Computed values

r²SCAN + T-matrix and Boltzmann transport run on β-Si₃N₄ in P6₃/m, No. 176, K_Si, charge -3, K relaxed off the site, like an interstitial beside a vacancy, no free-carrier scattering, 1e20 defects/cm³, averaged over directions (remark: this method missed its lab check on dopants that give free carriers; this method makes the pure crystal's conductivity far too high; rough, as a distortion around the defect is nearly unstable) finished: lattice thermal conductivity at 300 K (with only the defect's mass change) = 190 W/(m K)
HSE06 run on hexagonal La₂O₃ in P-3m1, No. 164, Fe_La, net spin 7 μB at charge +2 and 6 μB at charge +1 (remark: the host itself traps this carrier about as well) finished: transition level above valence band (+2/+1) = 0.63 eV, transition level below conduction band (+2/+1) = 4.61 eV
r2SCAN run on amorphous gallium zinc oxide with an atomic Ga:Zn ratio of 2:1, O atom (bonded to 2 Ga and 1 Zn; 3.84 Å from the defect) at an O vacancy holding one H (charge -1; as H on metal; the missing O was bonded to 3 Ga; nearest metals Ga at 1.5 Å, Ga at 1.7 Å, Ga at 2.1 Å, Zn at 3.6 Å and Ga at 3.6 Å) (remark: not checked against measurements; a learned potential made the glass; metals trap two of the electrons; without the cell's charged background, about 0.2 eV higher per unit of positive charge; with the core hole its sign may differ) finished: initial-state O 1s binding-energy shift (relative to its element's mean in the defect-free film) = -0.69 eV, initial-state O 1s binding-energy shift (relative to the same atom without the defect) = -0.06 eV
RPBE//rev-vdW-DF2 run on the reaction CH3OH* → CH2OH* + H* on Ru(10-15) precovered with 2.2 tmm per nm², 1.35 nm² cell, tmm: trimethylenemethane (remark: the layer has a lower arrangement that the search missed; the barrier may be far too high, as the path may not begin at the reactant's lowest pose; counts from the reactant's rearranged layer; the top may be too high, as its layer is in a higher form than the reactant's; the search may have missed a lower arrangement of the layer) finished: energy of the transition state less that on the clean surface, both relative to the gas = 0.26 eV
DD-r²SCAN run on MgO in Fm-3m, Cd on Mg's site, net spin 1 μB at charge +1 and 0 μB at charge 0 finished: transition level above valence band (+1/0) = 1.04 eV, transition level below conduction band (+1/0) = 7.58 eV
rev-vdW-DF2 run on NO adsorbed on N(CH₃)₂-precovered Mo(110) with 4.5 N(CH₃)₂ per nm², 1.12 nm² cell (remark: the layer rearranges into a higher form than its reference, and a lower one may exist) finished: shortest bond from adsorbate N to surface Mo = 2.00 Å, shortest bond from adsorbate O to surface Mo = 2.10 Å, N-O bond length within the adsorbate = 1.43 Å
r2SCAN run on monoclinic HfO₂ in P2₁/c, No. 14, (Mg_Hf + v_O) complex, on the O site with 4 Hf neighbours at a mean 2.20 Å, net spin 1 μB at charge -1 and 0 μB at charge -2, in a metastable form at charge -1 (remark: the host also self-traps holes; such barriers missed their lab check, and real ones can be far lower) finished: classical capture barrier from the configuration-coordinate curves (hole capture at charge -2) = 2.00 eV, Marcus capture barrier (hole capture at charge -2) = 1.85 eV
r²SCAN+rVV10 run on Al₀.₆₇Sc₀.₃₃N in the flat-layer P6_3/mmc-type hexagonal structure (planarity imposed), 16.7% of cation sites occupied by Y, clamped to the wurtzite phase's (0001) plane at 0% biaxial strain, one quasi-random Al24Sc16Y8N48 cell finished: mean Bader charge of Al = 2.50 e, mean Bader charge of Sc = 1.86 e, mean Bader charge of Y = 1.94 e, mean Bader charge of N = -2.19 e
r²SCAN+rVV10 run on La–Si co-doped polar o-phase HfO₂ (Pca2_1) with La on 12.5% and Si on 6.25% of cation sites, compensated by vacancies on 3.12% of O sites, stress-free, one quasi-random Hf26La4Si2O62 cell finished: effective coordination number of O = 2.9, mean bond length of O = 2.071 Å
HSE06 ΔSCF on r²SCAN geometries run on In-Ga-Zn oxide (amorphous, 2:3:1 metal atomic ratio), In atom (with a share of the trapped electrons; neighbours O at 2.12, 2.19, 2.21 and 2.49 Å; nearest metal In at 2.70 Å; 3.76 Å from the defect) at interstitial H (charge -1; as a hydroxyl; nearest metals Ga at 2.4 Å, Ga at 2.5 Å, In at 2.6 Å, Ga at 2.8 Å and In at 3.2 Å) (remark: not checked against measurements; a learned potential made the glass; the structure isn't a minimum in HSE06; metals trap two of the electrons, and in HSE06 such forms are almost never as stable as charge +1; without the cell's charged background, about 0.2 eV higher per unit of positive charge) finished: core-level In 3d binding-energy shift (relative to its element's mean in the defect-free film) = -0.24 eV
harmonic transition-state theory on r²SCAN+rVV10//rev-vdW-DF2 run on reaction Cu(dmap)* → Cu* + dmap* on Al/Cu-terminated θ-CuAl2(101), dmap: 1-dimethylamino-2-propoxide (remark: the same calculation in rev-vdW-DF2 missed its lab check on barriers) finished: log10 of the forward rate constant in s⁻¹ (200 °C) = 7.4, log10 of the forward rate constant in s⁻¹ (300 °C) = 8.3, log10 of the forward rate constant in s⁻¹ (400 °C) = 9.0, log10 of the backward rate constant in s⁻¹ (300 °C, per site at unit coverages) = 8.3
DD-r²SCAN run on alpha-GaN, (Ca_Ga + Cd_Ga) complex, net spin 1 μB at charge +1 and 0 μB at charge 0 (remark: the spin is unsure; may be a broken-symmetry spin state; such values missed their lab check) finished: vertical emission energy if radiative (electron capture at charge +1) = 3.01 eV, vertical photoionization energy (hole release from charge +1) = 0.68 eV
HSE06-D3(BJ)//r²SCAN+rVV10 run on hydroxylated wurtzite ZnO (0001) bearing 5.6 bridging OH/nm², reaction O-H* + O-ZnCl* → (O)2Zn* + HCl (later ligand exchange; following O-H* + ZnCl2 → O-ZnCl* + HCl; the grafted Zn is bonded to one O and one OH of the surface), 1.08 nm² cell (remark: r2SCAN+rVV10 missed its lab check on barriers; the polar slab has an unscreened field; the saddle may be that of another motion) finished: activation barrier = 2.73 eV, reverse barrier (from the adsorbed products) = 0.10 eV, overall barrier (largest rise from any state to a later one, desorption included) = 3.07 eV
r2SCAN run on monoclinic ZrO₂, Oᵢ, net spin 1 μB at charge -1 and 0 μB at charge -2 (remark: one charge is never the lowest (negative U); from an extrapolated curve; such barriers missed their lab check, and real ones can be far lower) finished: Marcus capture barrier (electron capture at charge -1) = 0.29 eV
r2SCAN run on an extra In atom in amorphous TiSi, relaxed from the largest voids, mean over sites (remark: not checked against measurements; a learned potential made the glass) finished: solution energy (against bulk In) = 1.45 eV
HSE06 run on rocksalt PbSe, Tiᵢ (remark: a lower state may be missing; spin-orbit coupling matters here, and is left out; less sure for a partly filled d or f shell; a charge may not be stable; this method missed its lab check) finished: transition level above valence band (+4/+3) = 0.27 eV, transition level below conduction band (+4/+3) = 0.45 eV
rev-vdW-DF2 run on dissociation of adsorbed AlH(CH₃)₂ into adsorbed Al(CH₃)₂ and H on the F-covered, Al-terminated Al₃Ti(110) surface (15.0 F nm⁻²), 1.4 nm² cell (remark: this method missed its lab check on clean surfaces' barriers; the layer has a lower arrangement that the search missed; the saddle has no imaginary mode on a rigid slab; the surface itself rearranges; may include a further rebuilding of the surface; any barrier to entering the layer is left out) finished: energy of the transition state relative to the gas-phase reactant = -0.76 eV
optB86b-vdW on r²SCAN geometries run on WN in Pm-3m, No. 221, Bi_N, rich limits set by the pure elements or spontaneous vacancies, ignoring other compounds (remark: not checked against measurements) finished: solution energy (W-rich, Bi from bulk Bi) = 8.35 eV, solution energy (N-rich, Bi from bulk Bi) = 9.43 eV
optB88-vdW on rev-vdW-DF2 geometries run on bare rutile TiO2(110), ordered monolayer of the amine C10H6F17N (R-NH2 → RNH2*, R = 1H,1H,2H,2H-perfluorodecyl), 2.61 molecules per nm², 1 per cell (remark: not checked against measurements; sensitive to the slab's thickness) finished: reaction energy per molecule (from the uncoated surface and the gas, negative if favourable) = -2.61 eV
ωB97M-V/SMD//B3LYP-D4 with no outer waters run on [MoO(NO₃)(OH)₂(H₂O)₂] in aqueous solution, distorted octahedral, doublet, ligand bound by 1 O; ligand, in any protonation state: nitrate finished: intrinsic atomic orbital charge on Mo = 1.80 e, intrinsic atomic orbital charge on the NO3 ligand = -0.73 e, mean intrinsic atomic orbital charge per hydroxide ligand = -0.42 e, mean intrinsic atomic orbital charge per water ligand = 0.16 e, intrinsic atomic orbital charge on the oxo ligand = -0.54 e, intrinsic atomic orbital charge on the most positive H = 0.446 e
PBEsol ΔSCF on HSE06 geometries run on epitaxial Al₀.₂₅Ga₀.₇₅N on GaN(0001) with no misfit strain relaxation, N atom (bonded to 4 Ga at 1.98 to 2.13 Å and 1 Al at 2.21 Å; 4.9 Å from the defect's centre; 1.2 Å into the Al0.25Ga0.75N from the interface at the Ga face (0001) of GaN) at an N vacancy (charge +3; 6.1 Å into the Al0.25Ga0.75N from the interface at the Ga face (0001) of GaN) in a stack (remark: atoms' shifts narrowly missed their lab check; one small model of the interface; the alloy is an ordered stand-in; includes this model's interface dipole) finished: core-level N 1s binding-energy shift (relative to the mean line inside the GaN without the defect) = 1.13 eV, initial-state part of the N 1s shift (relative to the mean line inside the GaN without the defect) = 1.25 eV, final-state (screening) part of the N 1s shift (relative to the mean line inside the GaN without the defect) = -0.12 eV
PBEsol run on Si(100)-(2×1), with one NH2 and one H on each dimer, and every NH2 on the same side of the row, band of the wag of CH2 bonded to C and N (mixed with the umbrella of CH3 bonded to C; 3 modes per cell) at the reacting site after the step N-H* + Hf(NEtMe)4 → N-Hf(NEtMe)3* + HNEtMe, 1.2 nm² cell (remark: not checked against measurements; the product may have lower forms) finished: infrared intensity (per cell, field normal to the surface) = 2.4 km/mol
PBEsol on HSE06 geometries run on wurtzite AlN, (Li_Al + Y_Al) complex, charge -1, spin 1/2, about Cs symmetry, nucleus: N with 2 Al at 1.84 Å, 1 Y at 2.16 Å and 1 Li at 2.18 Å, with the most spin finished: isotropic ¹⁴N hyperfine coupling a = 18.0 MHz, axial ¹⁴N hyperfine coupling b (A∥ = a + 2b) = 23.5 MHz, quadrupole coupling eQVzz/h of ¹⁴N = 4.21 MHz, net spin on the atom (in its Voronoi cell) = 0.517 electrons
HSE06 on r²SCAN geometries run on amorphous Ga-Zn oxide (Ga:Zn = 5:1), Ga atom (bonded to 4 O; 3.60 Å from the defect) at an O vacancy (charge +2; the missing O was bonded to 3 Ga; nearest metals Ga at 1.9 Å, Ga at 2.8 Å, Ga at 2.9 Å, Ga at 3.1 Å and Ga at 3.6 Å) (remark: such values missed their lab check; a learned potential made the glass; includes a lasting rearrangement of the glass) finished: quadrupole coupling C_Q of ⁷¹Ga = -16.5 MHz
HSE06 ΔSCF on r²SCAN+rVV10 geometries run on non-crystalline InGaZnO₄ carrying 6.9 OH per nm² of surface, N atom (in C5H14NOSn; bonded to 2 C and Sn, and to Ga of the surface) of the adsorbed product of the step O-Sn(iPr)(NMe2)2* + H2O → O-Sn(iPr)(NMe2)(OH)* + HNMe2 (earlier: Sn(iPr)(NMe2)3 binds at O-H and loses NMe2 as HNMe2), coverage 0.86 per nm² (remark: its lab check passed, but had no case like this; one small patch, and a learned potential made the glass; the surface is metastable, as it has a lower form; the product may have lower forms) finished: core-level N 1s binding energy (from the vacuum level of the adsorbate-free surface, calibrated to one measured line) = 403.85 eV
PBEsol run on polar orthorhombic (Pca21) ZrO2 with Ca on 6.25% of the cation sites and compensating vacancies on 3.12% of the O sites, (111) film at 0% biaxial strain, one quasi-random Zr30Ca2O62 cell, single domain, axis 1 the long one and 3 along the polarization as counted from fluorite (remark: not checked against measurements; the polar phase is strongly distorted) finished: elastic constant C44 = 66 GPa, elastic constant C55 = 57 GPa, elastic constant C66 = 78 GPa
r²SCAN+rVV10 on r²SCAN geometries run on reconstructed OH-terminated amorphous Al₂O₃ after substitution of OH by Br at an areal density of 0.9 nm⁻², recoil ejection of Br from the surface, kick along the outward normal to the Br atom, which has 1 Br-Al bond to the surface and lies 0.55 Å below the highest atom, 1.11 nm² cell at 0 K (remark: not checked against measurements; a learned potential made the glass) finished: frozen-atom removal energy (to take neutral Br far away with every atom frozen) = 5.17 eV
r²SCAN+rVV10 run on α-cristobalite SiO₂ cut along the (101) plane and hydroxylated to 4.9 Q³ Si–OH groups per nm², etch step (*O)SiCl3 + HCl(g) + H2O(g) → *OH + H2O(g) + SiCl4(g) (HCl breaking the last Si-O back bond, with H2O as the proton's relay; once the site has reacted with 2 HCl), 1.63 nm² cell (remark: this method missed its lab check on barriers; a higher saddle may lie on the way; the saddle covers only a later part of the step; the saddle covers only part of the step) finished: transition-state energy (relative to the separated reactants) = 0.71 eV, reverse barrier (from the adsorbed products) = 1.30 eV
harmonic transition-state theory on optB88-vdW//rev-vdW-DF2 run on surface reaction Si₂Cl₆* → SiCl₂SiCl₃* + Cl* on NiSi (111), Ni/Si-terminated, carrying 1.9 EtCp per nm² beforehand, 1.54 nm² cell (remark: the same calculation in rev-vdW-DF2 missed its lab check on clean surfaces' barriers; the barrier may be too low, as DFT didn't follow the whole path; may be too fast, as any rise to the separated fragments isn't counted) finished: log10 of the forward rate constant in s⁻¹ (200 °C) = 7.5, log10 of the forward rate constant in s⁻¹ (300 °C) = 8.6, log10 of the forward rate constant in s⁻¹ (400 °C) = 9.3, log10 of the reaction probability per collision from the gas (300 °C, if the layer doesn't block it) = -1.4
r²SCAN+rVV10 run on free-standing (001) slab of polar orthorhombic (Pca21) ZrO₂ with 6 cation layers, polar axis c, 1×2 cell, with 2 × (OH⁻ added on the positive face and H⁺ added on the negative face), doped with 1 Al for Zr and 1 F for O per 53 Å² cell, dopants in the middle layers (remark: not checked against measurements) finished: mean effective coordination number of Al = 4.7, mean bond length of Al = 1.884 Å, mean Bader charge of Al = 2.50 e, mean number of cations bound to F = 2, mean bond length of F = 2.110 Å, mean Bader charge of F = -0.79 e
ωB97X-D3(BJ) run on gas-phase oxidative addition Ru(acac)2(CO) + N2H4 → Ru(acac)2(NH2)2(CO), acac: acetylacetonate (remark: a species has a lower, rearranged form) finished: reaction entropy at 298 K and 1 bar = -160.6 J/(mol K), zero-point contribution to the reaction enthalpy = -2.4 kJ/mol
r²SCAN on r²SCAN+rVV10 geometries run on fluorinated bixbyite In₂O₃(111) surface (3.4 bridging F/nm²), reacted HCl (split into Cl (on In) and H (on O)), coverage 0.56 per nm² (remark: other products may be lower) finished: shift of the vacuum level by the adsorbate (relative to the adsorbate-free surface) = -0.03 eV